Simulation summary

formula  symmetry  case  method  remark  result
amorphous Al2O3 with 7.2 OH per nm²  -  inhibitor layer of bis(dimethylamino)dimethylsilane (bound by SiMe2(NMe2)2 + H* → SiC4H12N* + C2H7N), 1.11 nm² cell  r²SCAN+rVV10  this method missed its lab check on layers' densities and losses; one patch of a glass that a learned potential made; the full layer is bonded otherwise than a lone molecule; the slab has a lower form  saturation coverage (until sites run out or further molecules gain over 0.6 eV less than the first) 1.8 molecules per nm²
reaction Ti(N(CH3)2)(Cp)* → Ti(Cp)* + N(CH3)2* on Al-terminated Al3Ti(110)  -  -  RPBE//rev-vdW-DF2  this method puts whole depositions too far uphill  reaction energy (each species adsorbed separately) -0.35 eV
amorphous SiO₂ surface carrying 4.1 × 10¹⁴ OH/cm²  -  band of the Si-O stretch of OH bonded to Hf and Si (one mode per cell) at the reacting site before the step O-H* + O-HfCl3* → (O)2HfCl2* + HCl (earlier: HfCl4 binds at O-H and loses Cl as HCl), slab model with a cell area of 1.5 nm²  DFT-PBEsol  one small patch, and a learned potential made the glass  mean length of the stretching bonds 1.688 Å
H₃O⁺-mediated Si–N hydrolysis in the SiN_x cluster model Si(NHSiH₃)F₂-NHSiH₃ in aqueous acid  -  3 extra explicit H2O, [etchant] = 1 M, associative pathway  LC-ωPBE-D3(BJ)/SMD//B3LYP-D4  this method missed its lab check; ωB97M-V's Si-N barriers are far below those from measured etch rates  Gibbs energy barrier at 25 °C (largest rise from the reactants or any minimum reached first) 62.2 kJ/mol; log10 of the Eyring rate per bond in s⁻¹ (25 °C, 1 mol/L of etchant) 1.9
amorphous As2Se3  -  reaction As-As + H2O → As-OH + H-As of one molecule with one As-As bond, at one 2.52 Å bond picked for a low transition state, with the attacked As bonded to 2 Se and 1 As, and the leaving As to 2 Se and 1 As at angles of 86° and 96° to the bond, at the transition state  r²SCAN+rVV10  a learned potential made the glass; other bonds change too; the highest of 2 saddles  imaginary wavenumber with the rest of the glass held still 800 cm-1; distance from the attacked As to the leaving As 3.60 Å; distance from the attacked As to the molecule's O 1.99 Å; distance from the molecule's O to the transferred H 1.22 Å; distance from the leaving As to the transferred H 1.83 Å
short-circuited VN(001)/KNbO₃(001)/VN(001) heterostructure with KNbO₃ in the tetragonal P4mm phase  -  17 cation planes thick, ending in NbO2, rock-salt VN strained to fit the film, abrupt single-domain model  spin-polarized r²SCAN+rVV10 on geometries relaxed without spin  the same calculation in HSE06 missed its lab check; sensitive to the k-mesh; carriers spilled into the film in r2SCAN+rVV10, so barriers and fields reflect a pinned band edge, not the interface  electron barrier (interface that the polarization points away from) -0.34 eV; electron barrier (interface that the polarization points toward) -0.36 eV; hole barrier (interface that the polarization points away from) 2.32 eV; hole barrier (interface that the polarization points toward) 2.34 eV
gas-phase dissociative ionization e⁻ + Hf(NH2)(NMe2) → Hf(NMe2)⁺ + NH2 + 2 e⁻  -  -  PBE0-D3(BJ)//ωB97X-D3(BJ)  not checked against measurements  thermochemical threshold energy at 0 K 10.23 eV
Si₃Ge:Sn (P-4m2, [Sn] = 1.9×10²⁰ cm⁻³, 1.56% of Ge sites)  -  non-SOC calculation, ordered alloy host at its undoped r2SCAN lattice constants, periodic neutral impurity array  TASK on r²SCAN geometries  not checked against measurements  number of free carriers per dopant in the host's bands 0.00
cubic SrTiO3  Pm-3m  Sb on Sr's site  r²SCAN with HSE06 band edges  a further charge may be stable  highest stable charge 3 e; lowest stable charge 1 e
bare AlN(101̄0)  -  reaction Zn (adatom) + Al (top layer) → Zn (top layer) + Al (adatom) (an adatom's exchange into the top layer), 1.23 nm² simulation cell  transition-state theory on RPBE//r²SCAN+rVV10  not checked against measurements  log10 of the rate constant of crossing the barrier in s⁻¹ (1100 °C) 4.8; log10 of the rate constant of crossing the barrier in s⁻¹ (1350 °C) 6.0; log10 of the rate constant of crossing the barrier in s⁻¹ (1600 °C) 7.0
Al₂O₃ on the As-terminated In₀.₅Ga₀.₅As(001) surface  -  As atom (bonded to 1 H at 1.52 Å, 1 Ga at 2.49 Å, 1 Al at 2.57 Å and 1 In at 2.79 Å; 1.0 Å into the In0.5Ga0.5As from the interface) in a stack  DFT-HSE06  one small model of the interface; the alloy is an ordered stand-in  intrinsic-atomic-orbital (IAO) charge of As (ground state) -0.11 e
nonpolar orthorhombic Pbcn polymorph of Hf₀.₅Zr₀.₅O₂ in which Gd occupies 6.25% of the metal positions and F occupies 3.12% of the anion positions  -  zero external stress, random alloy modelled by one Hf₁₅Zr₁₅Gd₂O₆₂F₂ SQS  r²SCAN+rVV10  not checked against measurements  energy relative to the polar Pca21 phase 94.7 meV per formula unit
near-surface C out-diffusion in Mo(110)  -  1.8 C nm⁻², initial state: lowest-energy site 2.15–4.3 Å deep, final state: lowest-energy site ≤ 2.15 Å deep  BEEF-vdW + harmonic transition-state theory on rescaled rev-vdW-DF2 geometries and vibrations  -  log10 of the rate constant in s⁻¹ (200 °C) -2.5; log10 of the rate constant in s⁻¹ (300 °C) 0.3; log10 of the rate constant in s⁻¹ (400 °C) 2.2
intermetallic Ba₃Pb₅  #63  relaxed using the r2SCAN functional, b the shortest axis and c the longest  HSE06 + Boltzmann transport with a constant mean free path  not checked against measurements  transverse orbital magnetoresistance Δρ/ρ (averaged over three axes, with field times mean free path at 100 T nm) 3.0 %; transverse orbital magnetoresistance Δρ/ρ (averaged over three axes, with field times mean free path at 1000 T nm) 82 %; longitudinal orbital magnetoresistance Δρ/ρ (averaged over three axes, with field times mean free path at 100 T nm) 2.0 %; longitudinal orbital magnetoresistance Δρ/ρ (averaged over three axes, with field times mean free path at 1000 T nm) 33 %
cristobalite-like germanium diselenide  #122  Pᵢ  DFT-HSE06  a lower state may be missing; a further charge may be stable; this method missed its lab check  highest stable charge 1 e; lowest stable charge -1 e
gas-phase reaction TiH4 + H2S → TiH3(SH) + H2  -  -  ωB97M(2)//ωB97M-V  not checked against measurements; the reactants first form a complex; a lower saddle may have been missed; the barrier from the reactants' complex may be much higher  activation enthalpy at 298 K (one step, from separated reactants) -35.1 kJ/mol
substrate-free ZrO₂ film 5 cation layers thick, cut parallel to the (1̄11) plane of the monoclinic P21/c crystal  -  Cl substituted for O at 2 Cl per O, 1 O replaced per 44 Å² on each face  one-shot HSE06 on r²SCAN+rVV10 orbitals and geometries  not checked against measurements  surface energy (mean of both faces, relative to the crystal and free HCl and H2O at 0 K) 0.37 J/m²; energy relative to the bulk monoclinic (P21/c) phase and free HCl and H2O at 0 K 103.4 meV per cation; energy change from the bare film (per O replaced by 2 Cl, taking up HCl and giving off H2O, negative if favorable) -1.857 eV; change in ionisation energy from the bare film (from the bulk band edge, mean of both faces) 0.91 eV
(224̄3) twin grain boundary in WC-structure TaN  -  -  DFT-r2SCAN  -  radius of the largest interstitial hole, to the nearest nucleus 2.23 Å
the gas-phase reaction MoCl5 + Si(NH2)4 → Mo(NHSi(NH2)3)Cl4 + HCl  -  second reactant: a molecular model of an amino group; surface modeled: silicon nitride  PBE0-D3(BJ)//ωB97X-D3(BJ) (ωB97X-V for some structures)  not checked against measurements; another of the model's groups binds in the highest saddle, which may lie too low  activation enthalpy at 298 K (from separated reactants, doublet path) -25.5 kJ/mol
the gas-phase dissociation PO2F → PO2 + F  -  -  r²SCAN-D4//ωB97X-D3(BJ)  not checked against measurements  bond dissociation energy at 0 K 5.03 eV
hydrogen-passivated (2×1) reconstruction of the silicon (001) surface, outside the reaction site  -  reaction Si3H8(g) → Si2H5* + SiH3* (dissociative adsorption) at the two atoms of one dimer (bare Ge and bare Ge), 2.36 nm² simulation cell  rev-vdW-DF2//r²SCAN+rVV10  r2SCAN+rVV10 missed its lab check on barriers  activation barrier (from the adsorbed state) 0.42 eV; transition-state energy (relative to the separated reactants) -0.14 eV; reverse barrier 1.90 eV; overall barrier (largest rise from any state to a later one) 0.42 eV
gas-phase dissociative ionization e⁻ + SiMe2(OSiMe3)2 → (CH3)3SiOSi(CH3)2OSi(CH2)(CH3)2⁺ (rearranged) + H + 2 e⁻  -  parent molecule: octamethyltrisiloxane  r²SCAN-D4//ωB97X-D3(BJ)  not checked against measurements  thermochemical threshold energy at 0 K 10.06 eV
a-In-Zn-O (In:Zn = 1:5) containing an H_i defect  -  -  HSE06 (relaxed in HSE06)  a learned potential made the glass; not checked against measurements; only 9 of 24 sites gave a value; a larger cell would probably lower r2SCAN's barrier at most sites  standard deviation over sites of the lowest single-hop barrier (charge -1, from H on metal to a hydroxyl) 0.21 eV
amorphous HfO2 with 6.7 OH per nm²  -  reaction O-H* + Hf(OtBu)4 → O-Hf(OtBu)3* + tBuOH (Hf(OtBu)4 = tetrakis(tert-butoxo)hafnium) at a full inhibitor layer of trimethoxy(propyl)silane (bound by Si(nPr)(OMe)3 + H* → SiC5H13O2* + CH4O; 2.5 per nm²), less one molecule per cell,, 1.19 nm² cell  ωB97M-V//r²SCAN+rVV10  not checked against measurements; from a constrained structure, not a true saddle; one patch of a glass that a learned potential made; the top may be a constrained point on the way into the layer  transition-state energy (relative to the separated reactants) -0.31 eV; shift of the transition-state energy by the inhibitor (inhibited less uninhibited surface, each at its best site) 1.82 eV